{"formula": "Ga5AlP6 (gallium aluminum phosphide)", "sg": "No. 156", "xc": "DFT-PBEsol", "conduction-band effective mass [m₀]": 0.34}
{"formula": "LiCu4BiO4 (lithium copper bismuth oxide)", "sg": "No. 5", "case": "(001)-plane biaxial strain: -0.5%", "xc": "DFT-PBEsol", "conduction-band effective mass [m₀]": 0.94}
{"formula": "InAlAs2", "sg": "Pmn21", "xc": "DFT-PBEsol", "conduction-band effective mass [m₀]": 0.06}
{"formula": "BaCu2O2 (barium copper oxide)", "sg": "No. 141", "xc": "PW91", "conduction-band effective mass [m₀]": 0.36}
{"formula": "GeSe", "case": "atomically thin sheet", "xc": "WC", "remark": "doubtful", "conduction-band effective mass [m₀]": 0.12}
{"formula": "ordered InCl0.5I0.5", "sg": "No. 123", "xc": "DFT-PBE", "conduction-band effective mass [m₀]": 0.38}
{"formula": "Al2In3BN6", "sg": "No. 8", "xc": "AM05", "conduction-band effective mass [m₀]": 0.19}
{"formula": "W2MoO9 (tungsten molybdenum oxide)", "sg": "No. 65", "xc": "DFT-PBE", "remark": "doubtful: the gap is so narrow that the bands may be inverted", "conduction-band effective mass [m₀]": 0.23}
{"formula": "PbMgS2 (lead magnesium sulfide)", "sg": "No. 160", "xc": "optB88-vdW", "conduction-band effective mass [m₀]": 0.55}
{"formula": "tetragonal TiCaO3 perovskite", "case": "-1% uniaxial strain parallel to [110]", "xc": "DFT-PBE", "remark": "doubtful", "conduction-band effective mass [m₀]": 0.79}
{"formula": "InAuS3", "sg": "Cc", "case": "+1.5% biaxial strain in the (001) plane, other dimensions held", "xc": "DFT-PBEsol", "conduction-band effective mass [m₀]": 0.74}
{"formula": "ordered ScSbSe0.5Te2.5", "sg": "No. 6", "xc": "DFT-PBE", "remark": "doubtful", "conduction-band effective mass [m₀]": 1.43}
{"formula": "Cd4CCl4", "sg": "No. 139", "xc": "DFT (r2SCAN)", "conduction-band effective mass [m₀]": 0.16}
{"formula": "HfGeTi2O8", "sg": "Pmm2", "case": "-1% biaxial strain in the (001) plane", "xc": "rev-vdW-DF2", "conduction-band effective mass [m₀]": 0.56}
{"formula": "ZnMgPI", "sg": "No. 156", "case": "at 4 GPa", "xc": "DFT-PBE", "conduction-band effective mass [m₀]": 0.20}
{"formula": "spinel Al2CdO4", "case": "-1.6% uniaxial strain parallel to [001]", "xc": "GLLB-SC", "conduction-band effective mass [m₀]": 0.37}
{"formula": "ordered Ta0.5Nb0.5N", "sg": "No. 5", "case": "-3.6% strain along the [100] axis, no transverse cell relaxation", "xc": "WC", "remark": "doubtful: the gap is so narrow that the bands may be inverted", "conduction-band effective mass [m₀]": 0.46}
{"formula": "AlScFe2O6 (aluminum scandium iron oxide)", "sg": "No. 146", "xc": "DFT-PBEsol", "remark": "doubtful", "conduction-band effective mass [m₀]": 2.44}
{"formula": "K2PtC2 (potassium platinum carbide)", "sg": "No. 164", "case": "+3% strain along the [11-20] axis, no transverse cell relaxation", "xc": "DFT (r2SCAN)", "remark": "doubtful", "conduction-band effective mass [m₀]": 0.26}
{"formula": "HfZrTi2O8", "sg": "Amm2", "xc": "DFT-PBEsol", "remark": "doubtful", "conduction-band effective mass [m₀]": 1.01}
{"formula": "GeSi2O6", "sg": "No. 5", "case": "+1.2% uniaxial strain parallel to [001]", "xc": "DFT-PBEsol", "conduction-band effective mass [m₀]": 0.53}
{"formula": "Zn3As2O8", "sg": "C2/c", "xc": "DFT-PBE", "conduction-band effective mass [m₀]": 0.36}
{"formula": "Zr3Ge3N8", "sg": "No. 146", "case": "+2% (0001) biaxial strain, out-of-plane dimension fixed", "xc": "DFT-PBEsol", "conduction-band effective mass [m₀]": 2.06}
{"formula": "ordered AlAs0.5Sb0.5", "sg": "No. 160", "xc": "DFT (LDA)", "conduction-band effective mass [m₀]": 0.11}